Calculated properties

Task: estimate the PET-OMat-S (machine-learned potential) result for chalcopyrite cadmium germanium arsenide ((110)-plane biaxial strain: +1.5%).
Answer: energy relative to the unstrained cell 3.574 meV/atom and mean in-plane stress, positive in tension 1.415 GPa

Q: What does MACE-MPA-0 (machine-learned potential) give for Zn2GaMg [Pmma] (+2% uniaxial strain along [001], other dimensions held)?
A: The energy relative to the unstrained cell is 1.536 meV/atom and the uniaxial stress, positive in tension is 1.404 GPa.

Q: What does GGA-PBEsol give for Sr2Nb2O7 [Cmc21] (-1.6% uniaxial strain along [001])?
A: The energy relative to the unstrained cell is 1.938 meV/atom and the uniaxial stress, positive in tension is -2.682 GPa.

Task: estimate the PET-OMAD-S+D3(BJ) (machine-learned potential) result for O4SnW [Pnna] (applied [001]–[100] shear of +3%).
Answer: energy relative to the unstrained cell 1.941 meV/atom and shear stress 1.357 GPa

Task: estimate the PET-OMat-S (machine-learned potential) result for Ag8Cu [C2/m] ((100)-plane biaxial strain: +1.5%).
Answer: energy relative to the unstrained cell 3.001 meV/atom and mean in-plane stress, positive in tension 1.826 GPa

Task: estimate the r²SCAN result for manganese aluminum [Pm-3m] ((001)-plane biaxial strain: +1.6%) (remark: doubtful).
Answer: energy relative to the unstrained cell 2.326 meV/atom and mean in-plane stress, positive in tension 1.494 GPa

Task: estimate the PET-OMat-S (machine-learned potential) result for W3MoCu2Al10 [P4/mmm] (+1% biaxial strain in the (001) plane, other dimensions held).
Answer: energy relative to the unstrained cell 3.552 meV/atom and mean in-plane stress, positive in tension 3.750 GPa

Q: What does r2SCAN+D3(BJ)-ATM give for Ca3GeO [Imma] (+2% [100] uniaxial strain, lateral dimensions fixed)?
A: The energy relative to the unstrained cell is 3.465 meV/atom and the uniaxial stress, positive in tension is 2.647 GPa.

Task: estimate the PET-OMat-S (machine-learned potential) result for Ga3In2P4Sb [Cm] (-2.4% [010] uniaxial strain).
Answer: energy relative to the unstrained cell 4.242 meV/atom and uniaxial stress, positive in tension -2.291 GPa

Q: What does rev-vdW-DF2 give for Mo3PtS7Te [Pm] (+2.4% [100] uniaxial strain, lateral dimensions fixed)?
A: The energy relative to the unstrained cell is 5.126 meV/atom and the uniaxial stress, positive in tension is 3.532 GPa.

Q: What does rev-vdW-DF2 give for PbC2O4 [C2/c] (+0.8% biaxial strain in the (010) plane)?
A: The energy relative to the unstrained cell is 0.183 meV/atom and the mean in-plane stress, positive in tension is 0.447 GPa.

Q: What does MACE-MPA-0 (machine-learned potential) give for C7Ta4Zr3 [R3m] (-4.5% (0001) biaxial strain, out-of-plane dimension fixed)?
A: The energy relative to the unstrained cell is 128.1 meV/atom and the mean in-plane stress, positive in tension is -42.02 GPa.